Computed values

Calculations on a 6-atom Cu cluster on CH$_3$-terminated Si(111), with one CH$_3$ per top-layer Si atom with r2SCAN+rVV10 (remark: this method missed its lab check; reactions weren't searched for, so a lower one may exist) yield an energy of the configuration with broken surface bonds relative to the lowest-energy intact one of -4.47 eV.
Calculations on the band of the antisymmetric Hf-Cl stretch of Cl bonded to Hf (one mode per cell) at the reacting site after the step Zn-O-H* + HfCl4 → Zn-O-HfCl3* + HCl (earlier: ZnMe2 binds at O-H and loses Me as CH4, then H2O replaces the grafted group's Me with OH, releasing CH4) on alpha-cristobalite SiO$_2$ (101) surface carrying 4.9 × 10¹⁴ single silanols/cm² (1.6 nm² cell) with PBEsol (remark: not checked against measurements; the product may have lower forms; less sure, as it couples to atoms that were held; rough, from few k-points) yield an absolute IR intensity A per cell (E ∥ surface, both directions summed) of 19 km/mol.
With HSE06, we obtain for the $\mathrm{C_{O}}$–$\mathrm{Sn_{Hf}}$ pair in baddeleyite-type HfO$_2$ (in its lowest form at each charge) (remark: not checked against measurements) a lowest principal value of the elastic dipole tensor for q = +2, E$_F$ = E$_{VBM}$ (positive = expansive) of -1.2 eV, an elastic dipole tensor, middle principal component, q = +2, E$_F$ at VBM, positive if the defect expands the lattice of 16.3 eV and a largest principal value of the elastic dipole tensor in charge state +2 with the Fermi level at the VBM (positive for lattice expansion) of 23.3 eV.
With optB88-vdW//rev-vdW-DF2, we obtain for the elementary step MoOCl$_4$* → MoCl$_4$* + O* on CO-covered Mo(110) with 10.7 preadsorbed CO per nm² (1.12 nm² cell) (remark: the same calculation in rev-vdW-DF2 missed its lab check on clean surfaces' barriers; it may split as it lands; a ligand has nearly left the adsorbed molecule; the layer rearranges into a higher form than its reference, and a lower one may exist; only an estimate, as no saddle converged) an E$_{TS}$ − E(separately adsorbed products) of 1.63 eV.